First-principles data

At the HSE06 level, Cu$_{6}$TaTi$_{2}$ (11$\bar{2}$0) (space group P6/mmm) (10.9 Å thick film) shows a theoretical band gap of 0.00 eV. At the v2-sregTM level, GaZn$_{2}$Ti$_{3}$ (101) (space group P4/mmm) (8.1 Å thick film) shows a theoretical band gap of 0.00 eV. At the SOGGA level, CuZrLa (100) (space group Cmcm) (10.1 Å thick film) shows a theoretical band gap of 0.00 eV. According to vdW-DF-cx, Cs2KRbTe6 (space group Cm) has a theoretical band gap of 0.52 eV.